First-principles data

compound	case	theory	remark	ΔHTS (298 K, singlet, step 2 of 2, vs. separated reactants) [kJ mol⁻¹]
gas-phase ligand exchange Cu(iPr-amd) + AlCl3 → CuCl + Al(iPr-amd)Cl2	iPr-amd: N,N'-diisopropylacetamidinate	PW6B95-D3(BJ)//ωB97X-D3(BJ)	not checked against measurements	-242.6
Rh(CH2CHCH2)(CO)2 + HI → RhI(CO)2 + CH3CHCH2 (gas-phase protonolysis)	-	PW6B95-D3(BJ)//ωB97X-D3(BJ)	the same calculation in ωB97M-V missed its lab check on activation energies	25.3
NbCl5 + N2H4 → Nb(NH2NH)Cl4 + HCl (gas-phase protonolysis)	-	r2SCAN-D4//ωB97X-D3(BJ)	the same calculation in ωB97M-V missed its lab check on activation energies	-37.2
gas-phase ligand exchange between Rh(CH2CHCH2)3 and AlH(CH3)2 to form RhH(CH2CHCH2)2 and Al(CH2CHCH2)(CH3)2	-	PW6B95-D3(BJ)//ωB97X-D3(BJ)	not checked against measurements	-45.9